First-principles data

Sc8Ru2Pd in Imm2 / r²SCAN / mean Bader basin volume (Sc) 13.4 Å³ / mean Bader basin volume (Ru) 39.6 Å³ / mean Bader basin volume (Pd) 37.2 Å³
tetragonal Pd12GeBi3 in P4/mmm / r²SCAN / mean Bader basin volume (Pd) 16.3 Å³ / mean Bader basin volume (Ge) 13.8 Å³ / mean Bader basin volume (Bi) 18.9 Å³